We ran r²SCAN on a Ga atom (neighbours O at 1.85, 1.87 and 1.89 Å; nearest metal Zn at 2.84 Å; 1.78 Å from the defect) with the most spin in its sphere at an O vacancy (charge +1; the missing O was bonded to 2 Ga and 1 Zn; nearest metals Zn at 1.8 Å, Ga at 1.8 Å, Ga at 2.8 Å, Ga at 3.7 Å and In at 3.9 Å) in InGaZnO4 (amorphous, low density, 5.24 g/cm³) (remark: a learned potential made the glass; this form is never the stable one in HSE06) and found that its s-projected atomic spin population (PAW sphere) is 0.110 electrons, its spin-up minus spin-down p occupancy of the atom's PAW sphere is 0.115 electrons and its d-orbital spin population in the atom's PAW sphere is 0.003 electrons.